* MoGe2 (molybdenum digermanide) (Pnma), (0 0 1) facet, 4.3 Å thick film: DFT (PBEsol) surface energy 2.37 J/m²
* ordered Ga0.75Al0.25P0.75As0.25 (Cm), (0 1 0) facet, 9.8 Å thick film: HSE06@PBE computed band gap 1.65 eV
* ordered In0.5Ga0.5Se (R3m): MS2 computed smallest direct gap 0.692 eV
* ordered Hf0.5Ti0.5Si2 (Amm2): PET-OMAD-S (machine-learned potential) (remark: without LO-TO splitting) highest zone-center phonon 446 cm⁻¹
* AlN5Sc3Y (Cm): DFT (PBEsol) density 4.678 g/cm³, mean distance to the nearest neighbour 2.146 Å, lattice constant a 9.960 Å, lattice constant b 4.533 Å, lattice constant c 7.037 Å, β of the conventional cell 134.2 °
* NaCl-type barium monosulfide: hybrid DFT (HSE06) computed band gap 3.02 eV; vs expt.: band gap 3.81 eV (NaCl structure, 2 K, indirect, X-Gamma)
* ordered Ge0.5Si2.5N4 (Pm), neutral N vacancy defect (Vac_{N}) (site 1 of 8), 28-atom supercell: DFT (PBE) mean outward shift of the defect site's first shell of neighbours -0.075 Å, largest shift of a host atom 0.200 Å
* ordered AlP0.5Sb0.5 (R3m), (11-20) facet, 8.2 Å thick film: hybrid DFT (HSE06) computed band gap 1.49 eV
* C4PdPtRb4 (C2/m), (0 1 0) facet, 10.7 Å thick film: DFT (PBEsol) surface energy 0.33 J/m²
* ordered Mo0.25W0.75Te2 (Pm): optB88-vdW density of states within about 0.4 eV of the Fermi level 0.307 states/eV per atom
* Na6S2O8FCl (Fm-3m): DFT (PBEsol) computed widest gap near the Fermi level 4.798 eV, computed gap between filled and empty levels 4.798 eV
* ordered Ga0.5Al0.5B2N3 (P3m1), Ge incorporated on the Al sublattice (Ge_{Al}), 1-in-4 replacement: HSE06@PBE computed widest gap near the Fermi level 2.134 eV, computed gap between filled and empty levels 1.295 eV, net spin moment of the cell 1 μB, largest spin moment on one atom 0.166 μB
* HgK4P2 (R-3m), (11-20) facet, 14.0 Å thick film: DFT (r2SCAN) electron affinity 1.96 eV
* C49 HfSi2 (Cmcm), (110) surface, 14.3 Å film: DFT (r2SCAN) work function 3.18 eV; vs expt.: HfSi2 (Cmcm): work function 4.51 eV (298 K)
* ordered Zr0.5Ti0.5N (P-6m2), (11-20) facet, 7.6 Å thick film: PW91 density of states within about 0.2 eV of the Fermi level 0.537 states/eV per atom
* ordered Mg0.5Zn0.5O (P3m1): DFT (PBEsol) computed band gap 1.73 eV; vs expt.: Mg0.5Zn0.5O (alloy): band gap 4.5 eV (film)